DFT results

crystal	space group	case	theory	remark	result
rhombohedral HfZr	#166	(10-10)-oriented surface, 5.4 Å thick film	DFT-PBEsol	-	mean nearest-neighbour distance 2.938 angstrom; film thickness measured between the outermost atomic centers 4.106 angstrom; minimum interatomic distance 2.915 angstrom
rhombohedral Ba$_{2}$Hf$_{7}$O$_{16}$	#148	neutral O vacancy (site 3 of 4), 25-atom host supercell, chemical potentials taken from the elemental phases	optB88-vdW	doubtful: it includes the strain energy of another functional's geometry	formation enthalpy 6.70 eV
trigonal Ga$_{2}$BSbAs$_{2}$	#156	(11-20)-oriented surface, 9.7 Å thick film	DFT (LDA)	-	EA 4.45 eV
Sr2CoH6	Fm-3m	-	DFT-PBEsol	-	DOS near E$_{F}$ (about ±0.2 eV) 0.179 states/eV per atom
monoclinic SnGe$_{2}$N$_{4}$	#11	-	PBE+D3	-	m$_{e}$* 0.17 m0
Ta3Nb	Fm-3m	-	DFT-PBE	-	DOS near E$_{F}$ (about ±0.4 eV) 1.289 states/eV per atom
tetragonal KLaHf$_{2}$O$_{6}$	#121	substitutional Na on the K site, site fraction 1/4	DFT-PBEsol	-	substitution energy E$_{sub}$ 0.23 eV
Cs2AgInBrCl5	I4mm	-	DFT-PBEsol	-	m$_{e}$* 0.24 m0